Simulation summary

## BaAl₂S₄ (barium thioaluminate) (No. 97), (100) face, d_slab = 15.3 Å
GGA-PBEsol results
CBM depth below vacuum: 2.7 eV

## Li₂PbGeS₃Se (No. 8), (010) face, d_slab = 13.8 Å
EV93 results
CBM depth below vacuum: 2.5 eV

## RbInP (No. 12), (010) face, d_slab = 6.2 Å
optPBE-vdW results
CBM depth below vacuum: 2.7 eV

## Si₄CGe₃ (No. 156), (11-20) face, d_slab = 9.2 Å
rev-vdW-DF2 results
CBM depth below vacuum: 4.7 eV

## Cu₃Nb₂O₈ (No. 2), (001) face, d_slab = 5.8 Å
r2SCAN+D3(BJ) results
remark: not the ground state
CBM depth below vacuum: 6.1 eV

## InGa₃P₃Sb (No. 156), (11-20) face, d_slab = 4.0 Å
r²SCAN results
CBM depth below vacuum: 3.7 eV

## tetragonal thallium monosulfide (No. 140), (101) face, d_slab = 10.2 Å
LDA results
CBM depth below vacuum: 4.0 eV

## TiMo2S6 (Cm), sheet, 1 layer
r2SCAN+D3(BJ) results
CBM depth below vacuum: 6.1 eV